HSE12s gives V5MnRu4 (P4/mmm) a density of states within about 0.2 eV of the Fermi level of 0.992 states/eV per atom.
DFT-LDA gives a (001) thin film of Mg$_{2}$Pd$_{2}$Ga$_{3}$ (around 12 Å in thickness, indices relative to the ordered structure's axes, outermost Ga exchanged for Zn) (remark: doubtful) a density of states within about 0.2 eV of the Fermi level of 0.338 states/eV per atom.
r2SCAN meta-GGA gives the SrMgZn$_{2}$Ge$_{2}$(11-20) surface (P-3m1) (4.3 Å slab) a density of states within about 0.2 eV of the Fermi level of 0.147 states/eV per atom.
GAM gives Pt$_{2}$NiCuAl$_{6}$ (Cm) a density of states within about 0.2 eV of the Fermi level of 0.226 states/eV per atom.
DFT (PBEsol) predicts that the (110) surface of AuIn8 (I4/mmm) (13.9 Å film) has a density of states within about 0.2 eV of the Fermi level of 0.425 states/eV per atom.
r2SCAN meta-GGA gives the YGe(0 0 1) surface (I4$_{1}$/amd) (10.6 Å slab) a density of states within about 0.2 eV of the Fermi level of 0.698 states/eV per atom.
DFT (PBEsol) gives the (11-20) surface of RhTeS2 (R-3m) (5.3 Å film) a density of states within about 0.2 eV of the Fermi level of 0.640 states/eV per atom.
DFT-LDA predicts that HfTe (P4/nmm) has a density of states within about 0.2 eV of the Fermi level of 0.506 states/eV per atom and a mean Fermi velocity of 3.233 10⁵ m/s.
DFT (PBEsol) gives a (10-10) film of Zr3RhCo2Ga3 (about 12 Å thick (on the ordered crystal's own axes), with Fe for the outermost Co) a density of states within about 0.2 eV of the Fermi level of 0.801 states/eV per atom.
r2SCAN meta-GGA predicts that the Hf$_{3}$Ru$_{2}$Pd(1 1 0) surface (P4/mmm) (9.0 Å slab) has a density of states within about 0.2 eV of the Fermi level of 0.654 states/eV per atom.
AM05 predicts that the HfZr$_{3}$Sb$_{2}$P$_{2}$(11-20) surface (P3m1) (5.7 Å slab) has a density of states within about 0.2 eV of the Fermi level of 0.303 states/eV per atom.
HSE06 hybrid DFT gives the (100) surface of AuCu3 (I4/mmm) (3.7 Å film) a density of states within about 0.2 eV of the Fermi level of 0.245 states/eV per atom.
r2SCAN meta-GGA gives the (100) surface of YPtZnAl2 (I4mm) (8.2 Å film) a density of states within about 0.2 eV of the Fermi level of 0.554 states/eV per atom.
DFT (PBEsol) predicts that a (100) thin film of SrCo$_{2}$Ga$_{2}$ (t ≈ 10 Å, outermost Ga atoms replaced with Sn) has a density of states within about 0.2 eV of the Fermi level of 0.788 states/eV per atom, a spin polarisation near the Fermi level of -25.97 % and a largest spin moment on one atom of 1.066 μB.
r2SCAN+rVV10 predicts that the YPo(0 0 1) surface (Fm-3m) (9.4 Å slab) has a density of states within about 0.2 eV of the Fermi level of 0.527 states/eV per atom.
TM gives the (100) surface of ScHf2Si2 (P4/mbm) (7.0 Å film) a density of states within about 0.2 eV of the Fermi level of 1.079 states/eV per atom.
DFT (PBEsol) gives a (110) thin film of Ca$_{2}$Pd$_{3}$ (with a thickness of about 9 Å) a density of states within about 0.2 eV of the Fermi level of 0.471 states/eV per atom.
r2SCAN meta-GGA predicts that the Ti$_{2}$Sn(0 0 1) surface (Cmcm) (4.4 Å slab) has a density of states within about 0.2 eV of the Fermi level of 1.339 states/eV per atom.
r2SCAN meta-GGA predicts that the Co$_{4}$Zn(1 1 0) surface (I4/m) (11.8 Å slab) has a density of states within about 0.2 eV of the Fermi level of 0.724 states/eV per atom, a spin polarisation near the Fermi level of -57.90 % and a largest spin moment on one atom of 2.066 μB.
HSEsol gives the (11-20) surface of CoPdNi4 (P3m1) (7.6 Å film) (remark: doubtful: the run may have ended in a false, metastable or unconverged electronic or spin state) a density of states within about 0.2 eV of the Fermi level of 0.231 states/eV per atom, a spin polarisation near the Fermi level of -12.91 % and a largest spin moment on one atom of 2.253 μB.
HSE06 hybrid DFT predicts that LaScNi$_{2}$Si$_{2}$ (P-3m1) has a density of states within about 0.2 eV of the Fermi level of 0.311 states/eV per atom.
r2SCAN meta-GGA predicts that FeNiZn$_{2}$ (P4/mmm) has a density of states within about 0.2 eV of the Fermi level of 0.428 states/eV per atom, a mean Fermi velocity of 4.932 10⁵ m/s, a spin polarisation near the Fermi level of -33.16 % and a largest spin moment on one atom of 2.825 μB.
r2SCAN meta-GGA predicts that LaFeSi2 (Cmcm) has a density of states within about 0.2 eV of the Fermi level of 0.517 states/eV per atom.
BEEF-vdW gives W2Mo2Co (Cm) a density of states within about 0.2 eV of the Fermi level of 0.892 states/eV per atom, a spin polarisation near the Fermi level of -12.10 % and a largest spin moment on one atom of 1.435 μB.
HSE06 hybrid DFT predicts that a (11-20) thin film of PtPdNi$_{2}$ (t ≈ 8 Å, outermost Pd atoms replaced with Fe) has a density of states within about 0.2 eV of the Fermi level of 0.284 states/eV per atom, a spin polarisation near the Fermi level of -36.39 % and a largest spin moment on one atom of 3.415 μB.
r2SCAN meta-GGA predicts that the CrMn$_{2}$C(1 1 0) surface (Cmcm) (7.6 Å slab) (remark: doubtful) has a density of states within about 0.2 eV of the Fermi level of 0.559 states/eV per atom, a spin polarisation near the Fermi level of 13.16 % and a largest spin moment on one atom of 3.872 μB.
HSE06 hybrid DFT gives the YNi$_{6}$Ge$_{6}$(10-11) surface (P6/mmm) (7.7 Å slab) a density of states within about 0.2 eV of the Fermi level of 0.379 states/eV per atom.
v2-sregTM predicts that the (11-20) surface of TaSnSe2 (P63/mmc) (6.8 Å film) has a density of states within about 0.2 eV of the Fermi level of 0.281 states/eV per atom.
DFT (PBEsol) gives the (101) surface of MgSc2Pd3 (P4/mmm) (9.3 Å film) a density of states within about 0.2 eV of the Fermi level of 0.555 states/eV per atom.
HSE06 hybrid DFT gives RhNi$_{3}$ (I4/mmm) (remark: doubtful: the cells may be in different spin or electronic states, so their differences needn't come from the stated change) a density of states within about 0.2 eV of the Fermi level of 0.399 states/eV per atom, a spin polarisation near the Fermi level of -44.34 % and a largest spin moment on one atom of 1.095 μB.
DFT-LDA predicts that an isolated sheet of Ti$_{2}$STe$_{3}$ (Pm) (2 monolayers) has a density of states within about 0.2 eV of the Fermi level of 0.405 states/eV per atom.
DFT (PBEsol) predicts that the MgNiIn(1 0 0) surface (Pnma) (17.0 Å slab) has a density of states within about 0.2 eV of the Fermi level of 0.554 states/eV per atom.